First-principles data

PBE0 predicts that a defect pair of an indium vacancy and indium-site tin (V_In–Sn_In) in bixbyite In2O3 (remark: the host may rearrange around Sn_In–v_In(+1)) has a complex binding energy for Sn_In⁺ + V_In⁰ ⇌ (Sn_In-V_In)⁺ (positive means attraction) of 0.43 eV. HSE06 hybrid DFT gives La on Al's site next to Mg on Al's site in α-Al2O3 (R-3c) (remark: the host may rearrange around La_Al–Mg_Al(+1)) a complex binding energy for La_Al⁺ + Mg_Al⁰ ⇌ (La_Al-Mg_Al)⁺ (positive means attraction) of 0.76 eV.